Calculations on TiMoGe2Si2 (C2) (ε_biax = +2.4% in the (100) plane) with optB86b-vdW yield an average DOS within approximately ±0.2 eV of the Fermi level of 0.447 states/eV per atom.

Calculations on body-centered cubic Pd with GGA-PBEsol yield an average DOS within approximately ±0.2 eV of the Fermi level of 1.255 states/eV per atom, a mean magnitude of the group velocity on the Fermi surface of 4.883 10⁵ m/s and a structural energy difference ΔE relative to the fcc phase of 56.15 meV/atom.

With DFT-LDA, we obtain for cubic V3Si an average DOS within approximately ±0.2 eV of the Fermi level of 1.552 states/eV per atom.

With GGA-PBEsol, we obtain for BiSe3 (R3m) an average DOS within approximately ±0.2 eV of the Fermi level of 0.693 states/eV per atom and a mean magnitude of the group velocity on the Fermi surface of 6.262 10⁵ m/s.